Zr2ZnAl3 (space group R-3m)
functional: AM05
density of states N(E) averaged over approximately EF ± 0.2 eV: 0.496 states/eV per atom

RhPt2Zn (space group Cmmm)
functional: WC
density of states N(E) averaged over approximately EF ± 0.2 eV: 0.773 states/eV per atom
average electron speed at the Fermi level: 5.098 10⁵ m/s

TaP (space group Pnma)
functional: SCAN+rVV10
density of states N(E) averaged over approximately EF ± 0.2 eV: 0.338 states/eV per atom

TiVN (space group P4/mmm)
functional: PBEsol+SOC
density of states N(E) averaged over approximately EF ± 0.2 eV: 0.780 states/eV per atom
average electron speed at the Fermi level: 2.759 10⁵ m/s

ScZrRuAu (space group P4mm), lattice fixed to that of ScZrRuRh
functional: vdW-DF3-opt2
density of states N(E) averaged over approximately EF ± 0.2 eV: 0.665 states/eV per atom

TiVC (space group P4/nmm), lattice fixed to that of TiVN
functional: HSE06 hybrid DFT
density of states N(E) averaged over approximately EF ± 0.2 eV: 0.465 states/eV per atom

SnGe5C2 (space group R3m)
functional: TPSS
density of states N(E) averaged over approximately EF ± 0.2 eV: 0.091 states/eV per atom

4H-Ag, +2% biaxial (0001) strain at constant perpendicular cell length
functional: DFT-LDA
density of states N(E) averaged over approximately EF ± 0.2 eV: 0.273 states/eV per atom
average electron speed at the Fermi level: 13.50 10⁵ m/s
mean in-plane stress (negative in compression): 5.386 GPa

Mo2W3N5 (space group P-6m2)
functional: MS-PBEl
density of states N(E) averaged over approximately EF ± 0.2 eV: 0.561 states/eV per atom

Zn4OTe3 (space group P-43m), biaxial ε∥ = -1.5%, (001) plane
functional: optB88-vdW
remark: doubtful
density of states N(E) averaged over approximately EF ± 0.2 eV: 0.220 states/eV per atom

Hf2NbPt (space group Fm-3m)
functional: r2SCAN meta-GGA
density of states N(E) averaged over approximately EF ± 0.2 eV: 1.092 states/eV per atom
average electron speed at the Fermi level: 2.891 10⁵ m/s
direction-averaged Drude plasma frequency: 4.644 eV
directionally averaged resistivity–mean free path product: 9.303 10⁻¹⁶ Ω m²

Zn3Ga2 (space group P-3m1)
functional: WC
density of states N(E) averaged over approximately EF ± 0.2 eV: 0.318 states/eV per atom

InCdSb (space group P63mc)
functional: OFR2
remark: doubtful
density of states N(E) averaged over approximately EF ± 0.2 eV: 0.506 states/eV per atom

Co3PdC (space group Pm-3m)
functional: rSCAN
density of states N(E) averaged over approximately EF ± 0.2 eV: 0.578 states/eV per atom
spin polarisation near the Fermi level: -58.60 %
maximum local spin moment: 1.803 μB

ScPS2 (space group C2/c)
functional: OFR2
density of states N(E) averaged over approximately EF ± 0.2 eV: 0.413 states/eV per atom

B4NP2Sb (space group P3m1)
functional: r2SCAN+SOC
density of states N(E) averaged over approximately EF ± 0.2 eV: 0.107 states/eV per atom

TiNb2Mo3 (space group P4/mmm)
functional: HSE06 hybrid DFT
density of states N(E) averaged over approximately EF ± 0.2 eV: 0.904 states/eV per atom

Ti2InC (space group P63/mmc), -2.25% uniaxial strain along [0001]
functional: r2SCAN+SOC
density of states N(E) averaged over approximately EF ± 0.2 eV: 0.291 states/eV per atom
strain energy: 6.180 meV per atom
uniaxial tensile stress (negative in compression): -5.902 GPa

PtNiAgAl3 (space group P4mm)
functional: r2SCAN-L
density of states N(E) averaged over approximately EF ± 0.2 eV: 0.304 states/eV per atom

TiCu3 (space group Pm-3m), lattice fixed to that of TiPd3
functional: DFT-LDA
density of states N(E) averaged over approximately EF ± 0.2 eV: 1.576 states/eV per atom
average electron speed at the Fermi level: 2.193 10⁵ m/s
spin polarisation near the Fermi level: 25.32 %
maximum local spin moment: 0.558 μB

Au3Cu2Sn (space group R32)
functional: DFT (PBEsol)
density of states N(E) averaged over approximately EF ± 0.2 eV: 0.366 states/eV per atom
direction-averaged Drude plasma frequency: 5.683 eV
intraband plasma frequency ωp (E ∥ ab): 5.399 eV
intraband plasma frequency ωp (E ∥ c): 6.213 eV
directionally averaged resistivity–mean free path product: 12.78 10⁻¹⁶ Ω m²
resistivity–mean free path product in the basal plane: 14.21 10⁻¹⁶ Ω m²

ZrIrZnIn (space group F-43m), -1% uniaxial deformation along [110]
functional: MS-B86bl
density of states N(E) averaged over approximately EF ± 0.2 eV: 0.201 states/eV per atom
average electron speed at the Fermi level: 2.661 10⁵ m/s
strain energy: 0.178 meV per atom
uniaxial tensile stress (negative in compression): -0.493 GPa

TiTaGe (space group I4/mmm)
functional: HSE06 hybrid DFT
density of states N(E) averaged over approximately EF ± 0.2 eV: 0.389 states/eV per atom

YCu4Ag (space group F-43m)
functional: WC
density of states N(E) averaged over approximately EF ± 0.2 eV: 0.570 states/eV per atom